V2MoO6 in P-31m | MACE-MPA-0 (machine-learned potential) | elastic constant C44: 77.84 GPa | Poisson's ratio (Hill average): 0.358 | longitudinal speed of sound in a polycrystal: 6.992 km/s | transverse speed of sound in a polycrystal: 3.292 km/s | elastic Debye temperature: 497.0 K
Hf₁₀Ga₆N in P-31m, No. 162 | PET-MAD-S 1.6 (machine-learned potential) | elastic constant C44: 73.09 GPa | Poisson's ratio (Hill average): 0.228 | longitudinal speed of sound in a polycrystal: 4.243 km/s | transverse speed of sound in a polycrystal: 2.518 km/s | elastic Debye temperature: 315.4 K
Mg₂Hg₂S₃Te in R3m, No. 160 | PBEsol | elastic constant C44: 11.36 GPa | Poisson's ratio (Hill average): 0.374 | longitudinal speed of sound in a polycrystal: 3.643 km/s | transverse speed of sound in a polycrystal: 1.635 km/s | elastic Debye temperature: 184.3 K
Al₂SnTe in I-42d, No. 122 | SevenNet-0 (machine-learned potential) | elastic constant C44: 14.70 GPa | Poisson's ratio (Hill average): 0.366 | longitudinal speed of sound in a polycrystal: 3.749 km/s | transverse speed of sound in a polycrystal: 1.721 km/s | elastic Debye temperature: 183.4 K
HfPtCuIn in F-43m | r²SCAN | elastic constant C44: 80.19 GPa | Poisson's ratio (Hill average): 0.384
L12 ZrIr₃, at 2 GPa | HISS+SOC | elastic constant C44: 250.4 GPa | Poisson's ratio (Hill average): 0.242 | longitudinal speed of sound in a polycrystal: 5.655 km/s | transverse speed of sound in a polycrystal: 3.298 km/s | elastic Debye temperature: 441.0 K
CoAgAl in P3m1 | EAM (force field) | elastic constant C44: 35.88 GPa | Poisson's ratio (Hill average): 0.338 | longitudinal speed of sound in a polycrystal: 4.806 km/s | transverse speed of sound in a polycrystal: 2.376 km/s | elastic Debye temperature: 322.2 K
KMnF₂Cl₂ in P4/mmm, No. 123 | MACE-MPA-0 (machine-learned potential) | elastic constant C44: 17.18 GPa | Poisson's ratio (Hill average): 0.233 | longitudinal speed of sound in a polycrystal: 5.308 km/s | transverse speed of sound in a polycrystal: 3.134 km/s | elastic Debye temperature: 369.4 K
TiSeO in P3₁, No. 144, with the lattice vectors of GeSeO | PBEsol | elastic constant C44: -10.72 GPa
PdPtFe6 in P-6m2 | EAM (force field) | elastic constant C44: 36.30 GPa | Poisson's ratio (Hill average): 0.378 | longitudinal speed of sound in a polycrystal: 4.249 km/s | transverse speed of sound in a polycrystal: 1.879 km/s | elastic Debye temperature: 274.4 K
ScZrP₂ in R-3m, No. 166 | MACE-MPA-0 (machine-learned potential) | elastic constant C44: 102.3 GPa | Poisson's ratio (Hill average): 0.199 | longitudinal speed of sound in a polycrystal: 6.982 km/s | transverse speed of sound in a polycrystal: 4.282 km/s | elastic Debye temperature: 533.8 K
Fe₂Sn in P-3m1, No. 164 | PET-OMat-S (machine-learned potential) | elastic constant C44: 37.31 GPa | Poisson's ratio (Hill average): 0.354 | longitudinal speed of sound in a polycrystal: 4.202 km/s | transverse speed of sound in a polycrystal: 1.998 km/s | elastic Debye temperature: 271.2 K